Task: estimate the rev-vdW-DF2 result for the reaction Al(CH3)3* → Al(CH3)2* + CH3* on Al/Ni-terminated NiAl(110) precovered with 1.2 iPr-dad per nm² (1.64 nm² cell, iPr-dad: 1,4-diisopropyl-1,4-diazabutadiene) (remark: this method puts whole depositions too far uphill).
Answer: reaction energy at infinite separation of the adsorbed species -0.12 eV

Q: What does r2SCAN+rVV10//rev-vdW-DF2 give for the reaction Al(dmap)Cl2* → Al(dmap)Cl* + Cl* on Al/Cu-terminated η2-CuAl(001) (axes b < c < a) (dmap: 1-dimethylamino-2-propoxide) (remark: this method puts whole depositions too far uphill)?
A: The reaction energy at infinite separation of the adsorbed species is 0.01 eV.

Task: estimate the RPBE//r2SCAN+rVV10 result for the reaction O-H* + O-GaMe2* → (O)2GaMe* + CH4 (later ligand exchange; following O-H* + GaMe3 → O-GaMe2* + CH4; the grafted Ga is bonded to two O of the surface) on (001) surface of monoclinic HfO2, hydroxylated with 7.6 bridging OH per nm² (computational cell spanning 1.06 nm^2) (remark: not checked against measurements; may be largely strain).
Answer: energy of reaction including desorption of the gaseous product -0.20 eV, reaction energy excluding product desorption -0.06 eV and gaseous product desorption energy -0.14 eV

Q: What does r2SCAN+rVV10 give for the etch step ClF3(g) → ClF (near the surface, with no covalent bond to it) + 2 F (each on 1 Si) (ClF3 breaking its Cl-F bond) on bare 4H-SiC(11-20) (in-plane supercell area: 1.07 nm2) (remark: not checked against measurements; its electronic state is in doubt)?
A: The energy of reaction, separated reactants to product is -7.59 eV.

Q: What does rev-vdW-DF2//r2SCAN+rVV10 give for the etch step (*N)(*O)2Si(NH2) + HF(g) + NH3(g) → (*N)(*O)SiF(NH2) + *OH + NH3(g) (HF breaking the Si-O back bond, with NH3 as the proton's relay) on amorphous Si2N2O with surface concentrations [NH2] = 1.7 nm⁻², [OH] = 3.4 nm⁻² and [NH] = 3.4 nm⁻² (site: Si, initial bonds: O 1.63 Å, O 1.64 Å, N 1.71 Å, N 1.72 Å, bond broken: 1.63 Å, cell area: 1.18 nm²) (remark: not checked against measurements; one patch of a glass that a learned potential made; one site of one small amorphous model; the surface is metastable, as it has a lower form)?
A: The reaction energy from separated reactants to separated products at the most favorable site found is -0.49 eV.

Task: estimate the rev-vdW-DF2 result for the conversion of adsorbed CHCHCH and adsorbed oxygen into adsorbed CHCHC and adsorbed OH on Rh(100) (remark: not checked against measurements).
Answer: reaction energy at infinite separation of the adsorbed species 0.24 eV

Task: estimate the RPBE//rev-vdW-DF2 result for Si3H8(ads) → SiH3SiH2SiH2(ads) + H(ads) on Si-terminated TaSi2(10-12), N(CH3)2-precovered at 3.9 nm⁻² (periodic surface cell of 1.53 square nanometres) (remark: not checked against measurements; an adsorbed state may be short-lived; it may split as it lands; the surface itself rearranges; the layer rearranges into a higher form than its reference, and a lower one may exist).
Answer: reaction energy at infinite separation of the adsorbed species 0.78 eV

Q: What does HSE06-D3(BJ)//r2SCAN+rVV10 with a ωB97M-V cluster correction give for the etch step (*Ge)GeH2Cl → *GeH + GeHCl(g) (GeHCl leaving) on Ge(111) with a single hydrogen atom chemisorbed on each first-layer germanium atom (lateral cell size: 1.25 nm²) (remark: r2SCAN+rVV10 missed its lab check on desorption)?
A: The ΔE for the reaction giving separated products is 1.72 eV.